Calculated properties

* CuPt-ordered GaAlAs2 (11-20) surface, 12.0 Å film: BLYP (remark: doubtful: it includes the strain energy of another functional's geometry) surface energy per unit area 0.54 J/m²
* Nd3InN in Pm-3m: MACE-MPA-0 (machine-learned potential) formation enthalpy -0.89 eV/atom
* As2Se3 in C2/m, sheet, 1 layer: HSE06@PBE E_vac − E_CBM 4.12 eV
* MoSeTe in P-3m1, 2D slab, 3 layers: RPBE (remark: doubtful) ionization potential 4.70 eV